Computed values

[DD-RSH-CAM] monoclinic HfO2, Cr_Hf center (remark: less sure for a partly filled d or f shell; this method missed its lab check): transition level above valence band (-1/-2) = 5.08 eV, transition level below conduction band (-1/-2) = 1.70 eV
[harmonic transition-state theory on RPBE//rev-vdW-DF2] elementary step cyclo[CH2CH2CHCHCH2CHCHCH]* → cyclo[CH2CHCHCHCH2CHCHCH]* + H* over Si-terminated PtSi(011) (lattice parameters b < a < c) (remark: the surface itself rearranges): log10 of the forward rate constant in s⁻¹ (200 °C) = 7.2, log10 of the forward rate constant in s⁻¹ (300 °C) = 8.5, log10 of the forward rate constant in s⁻¹ (400 °C) = 9.4
[LDA] tetragonal (P42/nmc) HfO2 with uncompensated vacancies on 3.12% of the O sites, clamped to the polar phase's (111) plane at -2% biaxial strain, in its own lowest orientation, Hf32O62 cell (remark: not checked against measurements; the tetragonal cell is distorted, and is tetragonal only on average): mean optical permittivity = 5.49
[PBEsol] (-6 6 7)/(-7 7 5) asymmetric tilt grain boundary with a 12.7° misorientation about [110] in fcc Cu (remark: not checked against measurements; a lower structure may exist; may depend on the cell's size): grain boundary energy = 0.63 J/m²
[LAK on r2SCAN geometries] amorphous phase of In-Ga-Zn-O with 3:1:1 cation stoichiometry, In atom (neighbours O at 2.12, 2.18, 2.19, 2.23, 2.25 and 2.30 Å; nearest metal Zn at 3.10 Å; 4.81 Å from the defect) at an O vacancy (charge +1; the missing O was bonded to 1 In and 3 Zn; nearest metals In at 2.1 Å, Zn at 2.2 Å, Zn at 2.5 Å, Zn at 2.7 Å and Zn at 3.3 Å) (remark: a learned potential made the glass; it may ionize in a larger cell; this form is never the stable one in HSE06): net s spin on the atom (in its PAW sphere) = 0.005 electrons, net p spin on the atom (in its PAW sphere) = 0.001 electrons, net d spin on the atom (in its PAW sphere) = 0.000 electrons
[HSE06] InGaZnO4 (P2/m, No. 10), O_i–Mg_Zn, Ga and Zn ordered in rows, charge +1, spin 1/2, about Cs symmetry, nucleus: Ga with 5 O at 1.87 to 2.14 Å, 4.49 Å from the atom with the most spin, mean of 2 alike (remark: the isotropic part lacks core polarization): isotropic ⁶⁹Ga hyperfine coupling a = -5.62 MHz, axial ⁶⁹Ga hyperfine coupling b (A∥ = a + 2b) = 0.38 MHz
[CCSD(T)//ωB97X-D3(BJ)] gas-phase dissociative electron attachment e⁻ + BH2(OMe) → BH(OMe) + H⁻ (remark: not checked against measurements): thermochemical threshold energy at 0 K = 3.71 eV
[ωB97X-D3(BJ)] product adduct in the gas-phase ligand-exchange reaction of NbBr5 with AlH3 to give NbHBr4 and AlH2Br, in the singlet electronic state: Br-Al Mayer bond order (additional bond between the two reactants) = 0.70, total Hirshfeld charge on the first reactant's atoms = 0.01 e
[r2SCAN-D4//ωB97X-D3(BJ)] dissociative electron capture by BH2(SiH3) in the gas phase giving BH2 + SiH3⁻ (remark: not checked against measurements): thermochemical threshold energy at 0 K = 2.13 eV
[optB86b-vdW] bilayer of α-In2Se3-type In2S3 (fourfold side down) in AbBcA AbBcA stacking, stacking listed bottom to top, anions in uppercase (remark: not checked against measurements; rough, as the gap is nearly or fully closed; a layer's own planes slip at some shifts, so it may keep its form only by symmetry; sensitive to the choice of valence shells): energy relative to AbBcA BcCaB stacking = 98.10 meV per unit cell, interlayer spacing between the facing atomic planes = 3.681 Å
[RPBE//r2SCAN+rVV10] hydroxylated (101) face of α-cristobalite (SiO2) bearing 4.9 Q³ silanols per nm², etch step (*O)3Si(OCH3) + HF(g) + H2O(g) → (*O)3SiF + CH3OH(g) + H2O(g) (HF replacing OCH3, with H2O as the proton's relay), 1.63 nm² slab model (remark: r2SCAN+rVV10 missed its lab check on barriers): activation barrier (from the adsorbed state) = 1.63 eV, transition-state energy (relative to the separated reactants) = 0.77 eV, reverse barrier (from the adsorbed products) = 1.53 eV, overall barrier (largest rise from any state to a later one, desorption included) = 1.63 eV
[optB88-vdW//rev-vdW-DF2] the reaction CH2NH2* → CHNH2* + H* on Si-terminated Mo3Si(110) (remark: not checked against measurements): reaction energy (each species adsorbed separately) = 0.55 eV